Al$_4$N$_3$P (No. 160) (on the lattice of Ga4N3P) was studied in r2SCAN, where its reflectance at 589 nm equals 16.93 %, its RI at 589 nm equals 2.391, its extinction coefficient k at 589 nm equals 0.119, its RI at 193 nm equals 2.728 and its extinction coefficient k at 193 nm equals 1.823.
1:2 ordered perovskite Ba$_3$CoNb$_2$O$_9$ (+2.25% shear strain between [0001] and [11-20]) was studied in PBEsol+DMFT, where its largest paramagnetic-state d-shell local moment at long times equals 2.835 μ_B and its largest unscreened (instantaneous) d-shell local moment equals 2.872 μ_B.
FeAu$_2$Ag$_6$ (No. 12) was studied in HSE06, where its enthalpy of formation equals 0.00 eV per atom.
Within r2SCAN, CoIn$_8$ (No. 189) is found to have a lattice parameter a of 7.791 Å, a c lattice constant of 4.017 Å, a D$_{calc}$ of 7.688 g/cm3, a mean NN distance of 2.804 Å, a shortest center-to-vertex distance in the In coordination polyhedron of 2.722 Å and a longest center-to-vertex distance in the In coordination polyhedron of 3.225 Å.
Within HSE06, Fe6Co2MnNi (P4mm) (remark: doubtful: the cell isn't fully relaxed) is found to have an average DOS within approximately ±0.2 eV of the Fermi level of 0.298 states/eV per atom, a spin polarisation near the Fermi level of -23.07 % and a maximum site-projected spin moment of 3.591 μ_B.
Within LDA, CsCl-type ThBi (remark: doubtful: it includes the strain energy of another functional's geometry) is found to have an E − E(R$\bar{3}$m ordering) of -306.2 meV atom⁻¹.
TiVO$_4$ (No. 119) (-0.75% biaxial strain in the (001) plane) was studied in PBEsol, where its average DOS within approximately ±0.2 eV of the Fermi level equals 0.519 states/eV per atom, its spin polarisation near the Fermi level equals 89.92 %, its maximum site-projected spin moment equals 0.915 μ_B, its energy relative to the unstrained structure equals 1.180 meV atom⁻¹ and its mean in-plane stress σ$_∥$ (positive = tensile) equals -2.103 GPa.
WGe4C5 (R3m) was studied in r2SCAN, where its D$_{calc}$ equals 7.296 g/cm3, its mean NN distance equals 1.982 Å, its lattice parameter a equals 3.212 Å, its c lattice constant equals 40.85 Å and its Ge-site bond length averaged over the 4 nearest neighbours equals 1.978 Å.